{"formula": "H loss from SiH4* to give SiH3* and H* on the Si-terminated (112) facet of tetragonal-phase MoSi2 already carrying 6.5 Br adatoms per nm²", "case": "A = 1.24 nm²", "xc": "rev-vdW-DF2", "remark": "the layer has a lower arrangement that the search missed; the surface itself rearranges; the layer rearranges into a higher form than its reference, and a lower one may exist", "length of the breaking Si-H bond in the transition state [Å]": 1.69, "abs(ν_imag) at the TS, rigid slab [cm⁻¹]": 125, "Q_ads^TS (Bader, net) [e]": -0.04, "zero-point energy correction to the forward activation energy [eV]": -0.03}